Q: What does ωB97M-V/SMD//B3LYP-D4 with no outer waters give for the reaction [Zr(OH)4(H2O)2] + C4H6O5 ⇌ [Zr(C4H4O5)(OH)2(H2O)2] + 2 H2O in aqueous solution (ligand, in any protonation state: L-malate) (remark: not checked against measurements, and ωB97M-V/SMD's mean absolute error on binding constants is 9.3 log units)?
A: The log10 equilibrium constant (25 °C) is 10.0 and the standard-state reaction Gibbs free energy (25 °C) is -56.8 kJ/mol.

Task: estimate the ωB97M-V/C-PCM//B3LYP-D4 with no outer waters result for the aqueous equilibrium [Pt(OH)4(H2O)2] + C2H3N3 ⇌ [Pt(C2H3N3)(OH)4(H2O)] + H2O (ligand, in any protonation state: 1,2,4-triazole) (remark: not checked against measurements, and ωB97M-V/SMD's mean absolute error on binding constants is 9.3 log units).
Answer: log10 equilibrium constant (25 °C) 9.1

Task: estimate the r²SCAN-D4/SMD//B3LYP-D4 with 12 explicit outer waters result for the uptake of one C2H6O2 by aqueous [WO3(OH)]⁻ to form [WO2(C2H4O2)(OH)(H2O)]⁻ (ligand, in any protonation state: ethylene glycol) (remark: not checked against measurements, and ωB97M-V/SMD's mean absolute error on binding constants is 2.5 log units).
Answer: log10 equilibrium constant (25 °C) 3.7

Task: estimate the ωB97M-V/SMD//B3LYP-D4 with 12 explicit outer waters plus a DLPNO-CCSD(T) correction found without them result for the reaction of [TeO(C2H3O2)(OH)4]⁻ with C2H4O2 in water to give [TeO(C2H3O2)2(OH)3]⁻ and H2O (ligand, in any protonation state: acetate) (remark: not checked against measurements, and ωB97M-V/SMD's mean absolute error on binding constants is 2.5 log units).
Answer: log10 equilibrium constant (25 °C) -4.3

Task: estimate the PBE0-D3(BJ)/SMD//B3LYP-D4 with no outer waters result for the ligand-exchange equilibrium [TeO(OH)2(H2O)] + H4SiO4 ⇌ [Te(H3SiO4)(OH)3] + H2O in water (ligand, in any protonation state: silicate) (remark: not checked against measurements, and ωB97M-V/SMD's mean absolute error on binding constants is 9.3 log units).
Answer: log10 equilibrium constant (25 °C) 0.8

Task: estimate the r²SCAN-D4/SMD//B3LYP-D4 with no outer waters result for the ligand-exchange equilibrium [Zr(OH)2(H2O)6]²⁺ + C4H6O5 ⇌ [Zr(C4H4O5)(H2O)5]²⁺ + 3 H2O in water (ligand, in any protonation state: L-malate) (remark: not checked against measurements, and ωB97M-V/SMD's mean absolute error on binding constants is 9.3 log units).
Answer: log10 equilibrium constant (25 °C) 7.4

Task: estimate the PBE0-D3(BJ)/SMD//B3LYP-D4 with no outer waters result for the substitution equilibrium [Ge(OH)6]²⁻ + C2H5NO2 ⇄ [Ge(C2H3NO2)(OH)4]²⁻ + 2 H2O in aqueous medium (ligand, in any protonation state: acetohydroxamate) (remark: not checked against measurements, and ωB97M-V/SMD's mean absolute error on binding constants is 9.3 log units).
Answer: log10 equilibrium constant (25 °C) 8.9

Q: What does ωB97M-V/SMD//B3LYP-D4 with no outer waters give for the aqueous-phase addition reaction [WO4]²⁻ + C9H7NO → [WO3(C9H6NO)(OH)]²⁻ (ligand, in any protonation state: 8-hydroxyquinolinate) (remark: not checked against measurements, and ωB97M-V/SMD's mean absolute error on binding constants is 9.3 log units)?
A: The log10 equilibrium constant (25 °C) is -2.3 and the standard-state reaction Gibbs free energy (25 °C) is 12.9 kJ/mol.

Task: estimate the PBE0-D3(BJ)/SMD//B3LYP-D4 with no outer waters result for the reaction [WO(OH)3(H2O)2] + C4H6O6 ⇌ [WO(C4H4O6)(OH)(H2O)] + 3 H2O in aqueous solution (ligand, in any protonation state: L-tartrate) (remark: not checked against measurements, and ωB97M-V/SMD's mean absolute error on binding constants is 9.3 log units).
Answer: log10 equilibrium constant (25 °C) 6.9